## gas-phase reaction e + GeFBr → GeBr + F⁺ + 2e
PBE0-D3(BJ)//ωB97X-D3(BJ) results
remark: not checked against measurements
minimum energy thermochemically required for the reaction at 0 K: 22.67 eV

## F⁻ production by DEA to gas-phase CF3O with COF2 as the neutral fragment, parent molecule: trifluoromethoxy radical
B2GP-PLYP-D3(BJ)//ωB97X-D3(BJ) results
remark: not checked against measurements
minimum energy thermochemically required for the reaction at 0 K: -2.41 eV

## reaction OsCl4(g) + e⁻ → OsCl3⁺(g) + Cl⁻(g) + e⁻
ωB97M-V//ωB97X-D3(BJ) results
remark: not checked against measurements; a ground state's spin is unsure
minimum energy thermochemically required for the reaction at 0 K: 8.02 eV

## gas-phase ion-pair formation e⁻ + Ru(cod) → Ru⁻ + cod⁺ + e⁻, cod: 1,5-cyclooctadiene
B2GP-PLYP-D3(BJ)//ωB97X-D3(BJ) results
remark: not checked against measurements; an atom's spin-orbit lowering may be too small
minimum energy thermochemically required for the reaction at 0 K: 11.09 eV